Calculated properties

perovskite-type SrTiO3/LaAlO3 superlattice with (110) interfaces, 2 and 2 cation planes in turn, stress-free, space group P2/m, pseudocubic axes a ≤ b by PBEsol (remark: the same calculation in r2SCAN+rVV10 missed its lab check; omits the quantum motion that keeps real SrTiO3 non-polar) -> soft phonon frequency for polarization along a 139 cm^-1, frequency of the soft mode polarized along b 139 cm^-1, soft phonon frequency for polarization along c 149 cm^-1, Δε_soft/ε_ion along a 0.10, ratio of the soft-mode dielectric strength to the ionic permittivity along b 0.11, relative contribution of the soft mode to the lattice dielectric constant along c 0.73
gaseous RhOCl2⁻, triplet, anion of: dichlorooxorhodium by B2GP-PLYP-D3(BJ)//ωB97X-D3(BJ) (remark: the singlet is spin-contaminated, so the true gap is probably about twice this) -> electronic energy difference (singlet minus triplet) 0.25 eV
the gas-phase reaction Hf(NHEt)(NMe2)3 → HfH(NMe2)3 + HN=CHMe by CCSD(T)//PBE0-D3(BJ) (remark: not checked against measurements) -> enthalpy change of the reaction at 298 K 182.4 kJ/mol
the aqueous equilibrium [Hf(OH)4(H2O)2] + C6H8O7 ⇌ [Hf(C6H5O7)(OH)(H2O)3] + 2 H2O, ligand, in any protonation state: citrate by ωB97M-V/C-PCM//B3LYP-D4 with no outer waters (remark: not checked against measurements, and ωB97M-V/SMD's mean absolute error on binding constants is 8.1 log units) -> log_10 K (25 °C) 10.3
amorphous In-Ga-Zn-O (In:Ga:Zn = 4:1:1), O atom (bonded to 2 In and 2 Ga; 2.98 Å from the defect) at interstitial H (charge +1; as a hydroxyl; nearest metals In at 2.4 Å, In at 2.6 Å, In at 2.7 Å, Zn at 2.7 Å and In at 3.1 Å) by LAK on r2SCAN geometries (remark: such values missed their lab check; a learned potential made the glass) -> nuclear quadrupole coupling constant C_Q of ¹⁷O 2.16 MHz
Si3N4/Al0.25Ga0.75N (polar faces), N atom (bonded to 2 Al at 1.84 to 1.90 Å and 2 Ga at 1.95 to 2.00 Å; 1.8 Å from the defect's centre; 1.3 Å into the Al0.25Ga0.75N from the interface at the metal face (0001) of Al0.25Ga0.75N) at an Al dangling bond (backed by three N) (charge +1; 1.2 Å into the Al0.25Ga0.75N from the interface at the metal face (0001) of Al0.25Ga0.75N) in a stack by r2SCAN ΔSCF on HSE06 geometries (remark: atoms' shifts narrowly missed their lab check; one small model of the interface) -> EB(N 1s, with defect) − EB(N 1s, same atom without defect) 0.68 eV
amorphous In-Ga-O with In:Ga = 1:2, Ga atom (bonded to 4 O; 3.17 Å from the defect) at an O vacancy holding one H (charge +1; as H on metal; the missing O was bonded to 1 In and 3 Ga; nearest metals Ga at 2.1 Å, Ga at 2.1 Å, In at 2.2 Å, Ga at 2.4 Å and Ga at 3.2 Å) by r2SCAN (remark: such values missed their lab check; a learned potential made the glass) -> ⁷¹Ga NMR quadrupolar coupling parameter C_Q 16.8 MHz, EFG asymmetry parameter η 0.33
perovskite BaTiO3 with 1 Al for Ti and 1 F for O in 8 formula units, lowest arrangement found, stress-free, space group Cm, pseudocubic axes a ≤ b ≤ c, single domain at 0 K and fixed strain by LDA (remark: the same calculation in r2SCAN+rVV10 missed its lab check; a very soft mode makes the permittivity uncertain along one axis; functionals disagree over twofold along one direction; the cell is polar, so this may be a frozen ferroelectric's response) -> smallest eigenvalue of the static dielectric tensor 37.5, intermediate principal static dielectric constant 710, largest eigenvalue of the static dielectric tensor 1420
amorphous Al2O3 with 7.2×10¹⁴ OH/cm², reaction [C5H7O2]* + Ru(tmm)(CO)3 → [C5H7O2]Ru(tmm)(CO)2* + CO (Ru(tmm)(CO)3 = tricarbonyl(trimethylenemethane)ruthenium) at a full inhibitor layer of acetylacetone (enol) (bound by Hacac + OH* → C5H7O2* + H2O; 3.6 per nm²), less one molecule per cell,, 1.11 nm² cell by r2SCAN+rVV10 (remark: not checked against measurements; an unconfirmed saddle; one patch of a glass that a learned potential made; the slab has a lower form) -> ETS relative to the separated reactants 1.49 eV, activation energy Ea referenced to the adsorbed state 1.94 eV
hydroxylated monoclinic HfO2(001) slab carrying 7.6 bridging OH groups per square nanometer, band of the bend of OH bonded to two Hf (mixed with the bend of OH bonded to three Hf; the 4th highest in wavenumber of 5 such; one mode per cell) at the reacting site after the step O-H* + HfCl4 → O-HfCl3* + HCl, 1.1 nm² cell by r2SCAN+rVV10 (remark: such values missed their lab check in r2SCAN+rVV10; the product may have lower forms; less sure, as it couples to atoms that were held) -> harmonic wavenumber 616 cm^-1
4H-SiC (space group P63mc, hexagonal), substitutional Sr impurity at the C site, on the 2a site with 4 Si neighbours at a mean 1.89 Å by r2SCAN (remark: the spin is unsure) -> unpaired-spin count for q = +5 1, unpaired-spin count for q = +4 0.0, unpaired-spin count for q = +3 1, unpaired-spin count for q = -1 1, Sr site-projected magnetic moment inside the PAW augmentation sphere, defect charge +5 0.06 Bohr magnetons, Sr site-projected magnetic moment inside the PAW augmentation sphere, defect charge +3 0.06 Bohr magnetons
gas-phase reaction PH2(NEt2) → PH + HNEt2 by ωB97M-V//PBE0-D3(BJ) (remark: not checked against measurements) -> enthalpy change of the reaction at 298 K 211.7 kJ/mol, ΔrG (298 K, 1 bar) 166 kJ/mol, ΔrG (500 K, 1 bar) 135 kJ/mol, ΔrG (700 K, 1 bar) 104 kJ/mol
amorphous In-Ga-Zn oxide (In:Ga:Zn = 3:1:2), Ga atom (bonded to 4 O at 1.84 to 1.88 Å) (the lower in coupling of 2 such), defect-free, quenched sample 4 by LAK on r2SCAN geometries (remark: such values missed their lab check; a learned potential made the glass) -> ⁷¹Ga NMR quadrupolar coupling parameter C_Q -14.3 MHz
HfMoSi (space group Pnma, orthorhombic), r2SCAN structure, axes b < a < c by r2SCAN + Boltzmann transport with a constant mean free path (remark: not checked against measurements) -> transverse Lorentz-force magnetoresistance Δρ/ρ (mean over three axes, B × MFP = 100 T nm) 2.7 %, transverse Lorentz-force magnetoresistance Δρ/ρ (mean over three axes, B × MFP = 1000 T nm) 72 %, longitudinal orbital magnetoresistance Δρ/ρ at Bℓ = 100 T nm, averaged over three axes 1.2 %, longitudinal orbital magnetoresistance Δρ/ρ at Bℓ = 1000 T nm, averaged over three axes 23 %
Ni2Si (space group Pnma), randomly placed Si vacancies, 3.1 per 100 lattice sites, or 9% of the Si sites by PBEsol -> root-mean-square displacement of atoms from their ideal lattice positions 0.07 Å, largest principal strain against the perfect crystal at equal volume (in any cell, uncertain by up to 2 points) 0.5 %
substitutional H on an O site in amorphous indium gallium oxide (In/Ga = 3/1) by HSE06 (relaxed in HSE06) (remark: a learned potential made the glass; not checked against measurements; leaves out levels buried in the valence band; some of its traps are shallow in r2SCAN, and may ionise in a larger cell) -> standard deviation across sites of the occupied Kohn–Sham defect state energy, in the -1 charge state 0.33 eV